Q: What does DFT-r2SCAN give for Li4HP5O15 (P-1)?
A: The hydrogen 1s occupation number per atom is 0.4, the normalized first moment of the occupied H 1s projected density of states about the VBM is -7.39 eV, the phosphorus 3p occupation number per atom is 1.2, the normalized first moment of the occupied P 3p projected density of states about the VBM is -5.52 eV, the oxygen 2p occupation number per atom is 5.0 and the normalized first moment of the occupied O 2p projected density of states about the VBM is -2.69 eV.

Task: estimate the DFT-r2SCAN result for Ag2MgInS4 (I-4).
Answer: silver 4d occupation number per atom 9.7, DOS-weighted average of E − E_F over occupied Ag 4d states -3.10 eV, indium 5s occupation number per atom 0.9, DOS-weighted average of E − E_F over occupied In 5s states -6.56 eV, indium 5p occupation number per atom 1.6 and sulfur 3p occupation number per atom 4.9

Q: What does DFT-r2SCAN give for K3LiPb2Sn2 (Cmcm)?
A: The potassium 3p occupation number per atom is 6.0, the normalized first moment of the occupied K 3p projected density of states about the VBM is -15.49 eV, the lead 6s occupation number per atom is 1.7, the normalized first moment of the occupied Pb 6s projected density of states about the VBM is -8.21 eV, the lead 6p occupation number per atom is 2.9 and the normalized first moment of the occupied Pb 6p projected density of states about the VBM is -1.73 eV.

Q: What does DFT-r2SCAN give for TiNiZn (P-62m)?
A: The titanium 3d occupation number per atom is 3.1, the DOS-weighted average of E − E_F over occupied Ti 3d states is -1.84 eV, the nickel 3d occupation number per atom is 8.9, the DOS-weighted average of E − E_F over occupied Ni 3d states is -2.24 eV, the zinc 3d occupation number per atom is 9.9 and the DOS-weighted average of E − E_F over occupied Zn 3d states is -7.25 eV.

Q: What does r2SCAN+U give for Cu2NpRuO8 (Cmmm)?
A: The ruthenium 4d occupation number per atom is 5.5, the normalized first moment of the occupied Ru 4d projected density of states about the VBM is -4.58 eV, the oxygen 2p occupation number per atom is 4.7 and the normalized first moment of the occupied O 2p projected density of states about the VBM is -3.44 eV.

Q: What does DFT-r2SCAN give for YFe5Al (Pnma)?
A: The yttrium 4d occupation number per atom is 2.4, the DOS-weighted average of E − E_F over occupied Y 4d states is -2.36 eV, the iron 3d occupation number per atom is 6.8, the DOS-weighted average of E − E_F over occupied Fe 3d states is -2.40 eV, the aluminum 3p occupation number per atom is 2.6 and the DOS-weighted average of E − E_F over occupied Al 3p states is -2.97 eV.

Q: What does DFT-r2SCAN give for La2Ir4SnSb3 (P-4m2)?
A: The antimony 5p occupation number per atom is 3.3 and the DOS-weighted average of E − E_F over occupied Sb 5p states is -4.43 eV.

Q: What does DFT-r2SCAN give for GaBO3 (gallium orthoborate) (Pnma)?
A: The oxygen 2p occupation number per atom is 4.9 and the normalized first moment of the occupied O 2p projected density of states about the VBM is -3.18 eV.

Q: What does r2SCAN+U give for EuGe2VO7 (C2)?
A: The europium 5d occupation number per atom is 1.0, the DOS-weighted average of E − E_F over occupied Eu 5d states is -4.65 eV, the europium 4f occupation number per atom is 6.4, the DOS-weighted average of E − E_F over occupied Eu 4f states is -0.88 eV, the germanium 4s occupation number per atom is 0.5 and the DOS-weighted average of E − E_F over occupied Ge 4s states is -8.99 eV.

Q: What does r2SCAN+rVV10 give for Ru(CO)3(BF4)2·3H2O (R-3)?
A: The carbon 2p occupation number per atom is 2.1, the normalized first moment of the occupied C 2p projected density of states about the VBM is -4.68 eV, the oxygen 2p occupation number per atom is 4.6, the normalized first moment of the occupied O 2p projected density of states about the VBM is -4.36 eV, the fluorine 2p occupation number per atom is 5.6 and the normalized first moment of the occupied F 2p projected density of states about the VBM is -2.96 eV.

Q: What does r2SCAN+rVV10 give for Tl3Cd2PaSe6 (C2/m)?
A: The protactinium 5f occupation number per atom is 1.7, the normalized first moment of the occupied Pa 5f projected density of states about the VBM is -1.13 eV, the selenium 4p occupation number per atom is 4.6 and the normalized first moment of the occupied Se 4p projected density of states about the VBM is -2.05 eV.

Task: estimate the DFT-r2SCAN result for RuRh2PtGa4 (R-3m).
Answer: gallium 4s occupation number per atom 1.0, DOS-weighted average of E − E_F over occupied Ga 4s states -8.35 eV, gallium 4p occupation number per atom 2.0 and DOS-weighted average of E − E_F over occupied Ga 4p states -5.11 eV

Task: estimate the DFT-r2SCAN result for YZr2Ga2 (P4/mbm).
Answer: gallium 4p occupation number per atom 2.4 and DOS-weighted average of E − E_F over occupied Ga 4p states -1.99 eV

Task: estimate the r2SCAN+rVV10 result for Sc5PTe5 (C2/m).
Answer: scandium 3d occupation number per atom 1.8, DOS-weighted average of E − E_F over occupied Sc 3d states -2.98 eV, phosphorus 3p occupation number per atom 4.1, DOS-weighted average of E − E_F over occupied P 3p states -3.48 eV, tellurium 5s occupation number per atom 1.7 and DOS-weighted average of E − E_F over occupied Te 5s states -11.99 eV

Q: What does DFT-r2SCAN give for LaCu2Si (R-3m)?
A: The silicon 3p occupation number per atom is 3.4 and the DOS-weighted average of E − E_F over occupied Si 3p states is -3.22 eV.

Q: What does r2SCAN+U give for Ca2CeVO6 (P21/c)?
A: The cerium 5d occupation number per atom is 1.5, the normalized first moment of the occupied Ce 5d projected density of states about the VBM is -3.90 eV, the cerium 4f occupation number per atom is 0.9, the normalized first moment of the occupied Ce 4f projected density of states about the VBM is -2.33 eV, the vanadium 3d occupation number per atom is 2.9 and the normalized first moment of the occupied V 3d projected density of states about the VBM is -3.37 eV.

Q: What does DFT-r2SCAN give for Ca2MnPd3As4 (P-4m2)?
A: The manganese 3d occupation number per atom is 5.5, the DOS-weighted average of E − E_F over occupied Mn 3d states is -3.24 eV, the palladium 4d occupation number per atom is 9.3, the DOS-weighted average of E − E_F over occupied Pd 4d states is -3.50 eV, the arsenic 4s occupation number per atom is 1.7 and the DOS-weighted average of E − E_F over occupied As 4s states is -11.34 eV.

Task: estimate the DFT-r2SCAN result for La3Al (Pm-3m).
Answer: lanthanum 5d occupation number per atom 2.3, DOS-weighted average of E − E_F over occupied La 5d states -1.10 eV, lanthanum 4f occupation number per atom 0.1, DOS-weighted average of E − E_F over occupied La 4f states -0.78 eV, aluminum 3p occupation number per atom 2.1 and DOS-weighted average of E − E_F over occupied Al 3p states -1.20 eV

Task: estimate the DFT-r2SCAN result for BiCrO4F (C2/m).
Answer: bismuth 6s occupation number per atom 1.8, normalized first moment of the occupied Bi 6s projected density of states about the VBM -7.38 eV, bismuth 6p occupation number per atom 1.0, normalized first moment of the occupied Bi 6p projected density of states about the VBM -4.15 eV, chromium 3d occupation number per atom 3.9 and normalized first moment of the occupied Cr 3d projected density of states about the VBM -3.73 eV

Task: estimate the DFT-r2SCAN result for Zr5AgSn3 (P63/mcm).
Answer: zirconium 4d occupation number per atom 3.1, DOS-weighted average of E − E_F over occupied Zr 4d states -1.67 eV, silver 4d occupation number per atom 9.7, DOS-weighted average of E − E_F over occupied Ag 4d states -5.40 eV, tin 5s occupation number per atom 1.3 and DOS-weighted average of E − E_F over occupied Sn 5s states -7.85 eV

Task: estimate the DFT-r2SCAN result for Y8Ag2Ga (C2/m).
Answer: gallium 4p occupation number per atom 2.6 and DOS-weighted average of E − E_F over occupied Ga 4p states -1.79 eV

Task: estimate the DFT-r2SCAN result for Y8Zn (I4/mmm).
Answer: yttrium 4d occupation number per atom 2.1, DOS-weighted average of E − E_F over occupied Y 4d states -0.95 eV, zinc 3d occupation number per atom 10 and DOS-weighted average of E − E_F over occupied Zn 3d states -6.69 eV

Task: estimate the r2SCAN+U result for Ho2CuGe4O12 (P-1).
Answer: germanium 4p occupation number per atom 1.0, normalized first moment of the occupied Ge 4p projected density of states about the VBM -4.24 eV, oxygen 2p occupation number per atom 5.0 and normalized first moment of the occupied O 2p projected density of states about the VBM -2.49 eV

Q: What does DFT-r2SCAN give for Ba3Ag2Sn2 (C2/m)?
A: The barium 5p occupation number per atom is 6.0, the DOS-weighted average of E − E_F over occupied Ba 5p states is -13.93 eV, the silver 4d occupation number per atom is 9.9, the DOS-weighted average of E − E_F over occupied Ag 4d states is -4.66 eV, the tin 5s occupation number per atom is 1.7 and the DOS-weighted average of E − E_F over occupied Sn 5s states is -6.75 eV.